{"compound": "CsIBr", "space_group": "Cm, #8", "system": "Cm configuration, 25% heteroatomic pairs", "method": "DFT-LDA", "remark": "doubtful: it includes the strain energy of another functional's geometry", "energy relative to the Cm order with 100% unlike pairs [meV/atom]": 1.417}
{"compound": "Li2AgTaSeS3", "space_group": "Cc, #9", "method": "TM", "remark": "doubtful: it includes the strain energy of another functional's geometry", "energy relative to the Cm order with 100% unlike pairs [meV/atom]": 146.0}